DFT results

crystal	space group	case	theory	result
Ge3Si5	Amm2	+1% biaxial strain in the (100) plane	DFT (PBEsol)	maximum first-shell bond length around germanium 2.451 Å; strain component in the direction normal to (100) -0.473 %
FeGeSi	Fmmm	-	DFT (PBEsol)	maximum first-shell bond length around germanium 3.047 Å
Ti2SiGe3	C2	-0.5% uniaxial strain along [001]	r2SCAN meta-GGA	maximum first-shell bond length around germanium 2.880 Å; mean transverse strain ε_trans 0.123 %
SnAsGe2	Pmm2	at 8 GPa	DFT (PBEsol)	maximum first-shell bond length around germanium 2.799 Å; volume strain εV -8.438 %
Pd5PtGe3	Amm2	+3% biaxial strain in the (001) plane	DFT (PBEsol)	maximum first-shell bond length around germanium 2.790 Å; strain component in the direction normal to (001) -3.868 %
GeSi2O6	C2	-1.5% uniaxial strain along [001]	DFT (PBE)	maximum first-shell bond length around germanium 1.753 Å; mean transverse strain ε_trans 0.340 %
SiGe	Pmma	-1.2% biaxial strain in the (100) plane	DFT (PBEsol)	maximum first-shell bond length around germanium 2.434 Å; strain component in the direction normal to (100) 0.634 %
Sn2GeSe6	C2/m	+1.2% biaxial strain in the (001) plane	PBE+D3(BJ)	maximum first-shell bond length around germanium 2.637 Å; strain component in the direction normal to (001) -0.872 %